dehydrated a-SiO2 (1.4 free OH nm⁻², strained and exposed Si), reaction O-H* + Ru(tmm)(CO)3 → O-Ru(CO)3(tmm·H)* (Ru(tmm)(CO)3 = tricarbonyl(trimethylenemethane)ruthenium), A = 1.45 nm² per cell / ωB97M-V//r2SCAN+rVV10 (remark: r2SCAN+rVV10 missed its lab check on barriers; a lower path may exist; one patch of a glass that a learned potential made; the saddle covers only part of the step; the saddle may be that of another motion; the slab has a lower form) / energy barrier with respect to the adsorbed state: 1.13 eV / ETS relative to the separated reactants: 0.39 eV
otherwise H-terminated Si(110), reaction PH3(g) → PH2* + H* (dissociative adsorption) at two bonded surface atoms (bare Si and bare Si), A = 1.25 nm² per surface cell / HSE06-D3(BJ)//r2SCAN+rVV10 with a ωB97M-V cluster correction (remark: r2SCAN+rVV10 missed its lab check on barriers) / activation energy with respect to the adsorbed reactant: 0.88 eV / ETS relative to separated reactants: -0.21 eV / barrier for the reverse reaction: 2.25 eV